Computed values

Crystal & Space group & Method & Remark & Result \\
\hline
rhombohedral Ni2ScAsO6 & R3 & r2SCAN+U and HSE06 & - & largest longitudinal piezoelectric stress constant 0.93 C m⁻²; maximum longitudinal piezoelectric strain coefficient 3.5 pC/N; largest piezoelectric shear constant d 6.7 pC/N; absolute value of the hydrostatic piezoelectric modulus d_h 1.7 pC/N; effective g_33 along the optimum direction 30.5 mV m/N; highest electromechanical coupling constant K² (thickness mode) 2.1 % \\
W6PCl17 & C2 & r2SCAN+U+rVV10 and PBEsol+U & signs depend on the cell's orientation & e14 coefficient 0.01 C m⁻²; e16 coefficient 0.09 C m⁻²; e21 coefficient 0.07 C m⁻²; e22 coefficient 0.13 C m⁻²; e23 coefficient 0.07 C m⁻²; e25 coefficient 0.00 C m⁻² \\